DFT results

According to PBEsol, the (110) facet of Ti3TaRu2 in No. 123 (8.6 Å film) has a work function of 4.47 eV.
At the r2SCAN+SOC level, the (110) facet of CeHg in No. 221 (8.0 Å film) shows a work function of 3.24 eV.
At the r2SCAN+SOC level, the (100) facet of BaPt2GeBi in No. 11 (9.5 Å film) shows a work function of 3.45 eV.
At the LDA level, the (0001) surface of BiAs3 in R-3m (11.0 Å film) (remark: doubtful) shows a work function of 4.61 eV.